Calculated properties

Q: What does hybrid DFT (HSE06) give for a (11$\bar{2}$0)-oriented surface of PdNiF$_{6}$ (No. 148) (12.3 Å thick layer)?
A: The γ$_{surf}$ is 0.66 J m-2.

Task: estimate the r2SCAN+D3(BJ) result for a (010)-oriented surface of MgPd$_{6}$Zn$_{5}$ (No. 65) (6.1 Å thick layer).
Answer: γ$_{surf}$ 1.87 J m-2

Task: estimate the DFT (r2SCAN) result for a (010)-oriented surface of Zr$_{2}$Ta$_{2}$MoC$_{5}$ (No. 44) (9.0 Å thick layer).
Answer: γ$_{surf}$ 1.50 J m-2

Q: What does DFT (r2SCAN) give for the (11-20) surface of Mg2CdHgTe4 (P3m1) (11.4 Å film)?
A: The γ$_{surf}$ is 0.26 J m-2.

Task: estimate the PET-OMat-S (machine-learned potential) result for a (100)-oriented surface of In$_{3}$B$_{2}$PAs$_{4}$ (No. 44) (3.8 Å thick layer).
Answer: γ$_{surf}$ 0.32 J m-2

Q: What does DFT (LDA) give for a (10$\bar{1}$0)-oriented surface of Sc$_{4}$AgZn$_{2}$Al (No. 166) (6.8 Å thick layer) (remark: doubtful: it includes the strain energy of another functional's geometry)?
A: The γ$_{surf}$ is 1.64 J m-2.

Task: estimate the hybrid DFT (HSE06) result for the (11-20) surface of Mg7In2 (P-31m) (8.3 Å film) (remark: doubtful: it includes the strain energy of another functional's geometry).
Answer: γ$_{surf}$ 0.64 J m-2

Task: estimate the PBEsol+D3(BJ) result for a (110)-oriented surface of LaSO (No. 64) (8.0 Å thick layer) (remark: doubtful: it includes the strain energy of another functional's geometry).
Answer: γ$_{surf}$ 1.42 J m-2

Task: estimate the DFT (r2SCAN) result for a (100)-oriented surface of PdNiGeSi (No. 31) (8.3 Å thick layer).
Answer: γ$_{surf}$ 1.44 J m-2

Task: estimate the DFT-PBEsol result for a (11$\bar{2}$0)-oriented surface of VPdS$_{2}$ (No. 187) (7.7 Å thick layer).
Answer: γ$_{surf}$ 1.23 J m-2

Task: estimate the WC result for the (11-20) surface of Pb2CdSeTe2 (P3m1) (10.9 Å film) (remark: doubtful: it includes the strain energy of another functional's geometry).
Answer: γ$_{surf}$ 0.37 J m-2

Q: What does r2SCAN+SOC give for a (100)-oriented surface of LaPtAlSi$_{2}$ (No. 107) (10.9 Å thick layer)?
A: The γ$_{surf}$ is 1.07 J m-2.

Task: estimate the hybrid DFT (HSE06) result for a (001)-oriented surface of Au$_{6}$CuIn$_{2}$ (No. 136) (4.0 Å thick layer) (remark: doubtful: it includes the strain energy of another functional's geometry).
Answer: γ$_{surf}$ 0.90 J m-2

Task: estimate the HSE12 result for a (010)-oriented surface of Mg$_{2}$Zn$_{3}$Al$_{2}$ (No. 12) (10.2 Å thick layer) (remark: doubtful: it includes the strain energy of another functional's geometry).
Answer: γ$_{surf}$ 0.95 J m-2

Task: estimate the r2SCAN+SOC result for a (100)-oriented surface of MgPtPd$_{4}$ (No. 65) (3.9 Å thick layer) (remark: doubtful: it includes the strain energy of another functional's geometry).
Answer: γ$_{surf}$ 1.72 J m-2

Q: What does SevenNet-0 (machine-learned potential) give for a (010)-oriented surface of MgNi$_{5}$P$_{2}$ (No. 71) (15.9 Å thick layer)?
A: The γ$_{surf}$ is 1.48 J m-2.

Q: What does MS1 give for a (11$\bar{2}$0)-oriented surface of BaSrSbI (No. 160) (9.8 Å thick layer) (remark: doubtful: it includes the strain energy of another functional's geometry)?
A: The γ$_{surf}$ is 0.49 J m-2.

Q: What does DFT-PBEsol give for a (010)-oriented surface of BaAu$_{2}$SnS$_{4}$ (No. 23) (3.8 Å thick layer)?
A: The γ$_{surf}$ is 0.19 J m-2.

Q: What does DFT-PBEsol give for a (100)-oriented surface of MgLa$_{2}$Y (No. 12) (13.1 Å thick layer)?
A: The γ$_{surf}$ is 0.90 J m-2.

Q: What does hybrid DFT (HSE06) give for the (110) surface of MoRu2Ni2 (I4mm) (3.7 Å film) (remark: doubtful: it includes the strain energy of another functional's geometry)?
A: The γ$_{surf}$ is 2.55 J m-2.

Q: What does WC give for the (010) surface of Rb2Se5 (C2/m) (21.2 Å film)?
A: The γ$_{surf}$ is 0.29 J m-2.

Task: estimate the DFT (r2SCAN) result for the (11-20) surface of Ga4AlAs4Sb (R3m) (8.1 Å film).
Answer: γ$_{surf}$ 0.65 J m-2

Task: estimate the hybrid DFT (HSE06) result for the (110) surface of CaLaS2 (P4/mmm) (11.5 Å film) (remark: doubtful: it includes the strain energy of another functional's geometry).
Answer: γ$_{surf}$ 0.55 J m-2

Q: What does HISS give for a (110)-oriented surface of Sc$_{3}$PdAg$_{2}$ (No. 123) (9.4 Å thick layer) (remark: doubtful: it includes the strain energy of another functional's geometry)?
A: The γ$_{surf}$ is 1.25 J m-2.

Task: estimate the r2SCAN+rVV10 result for a (100)-oriented surface of RhNi$_{3}$ (No. 59) (8.2 Å thick layer) (remark: doubtful: it includes the strain energy of another functional's geometry).
Answer: γ$_{surf}$ 2.38 J m-2

Q: What does HSEsol+SOC give for a (10$\bar{1}$0)-oriented surface of Sc$_{6}$RuP$_{2}$ (No. 189) (12.4 Å thick layer) (remark: doubtful: it includes the strain energy of another functional's geometry)?
A: The γ$_{surf}$ is 0.95 J m-2.

Task: estimate the MS-B86bl result for a (0001)-oriented surface of Co$_{4}$Cu (No. 166) (10.1 Å thick layer) (remark: doubtful: it includes the strain energy of another functional's geometry).
Answer: γ$_{surf}$ 2.33 J m-2

Q: What does HSE12s give for the (110) surface of Ti5In4Al (P4/mmm) (8.3 Å film) (remark: doubtful: it includes the strain energy of another functional's geometry)?
A: The γ$_{surf}$ is 1.57 J m-2.

Task: estimate the DFT-PBEsol result for the (11-20) surface of KTe (P63/mmc) (5.6 Å film).
Answer: γ$_{surf}$ 0.20 J m-2

Q: What does mBEEF give for the (110) surface of Ra2SrPtO6 (Fm-3m) (6.1 Å film) (remark: doubtful: it includes the strain energy of another functional's geometry)?
A: The γ$_{surf}$ is 0.88 J m-2.

Q: What does hybrid DFT (HSE06) give for the (100) surface of Ba2CuN2 (I4/mmm) (8.0 Å film) (remark: doubtful: it includes the strain energy of another functional's geometry)?
A: The γ$_{surf}$ is 0.67 J m-2.

Task: estimate the DFT (r2SCAN) result for a (11$\bar{2}$0)-oriented surface of BaSrPt$_{2}$Ga$_{2}$ (No. 164) (10.9 Å thick layer).
Answer: γ$_{surf}$ 0.85 J m-2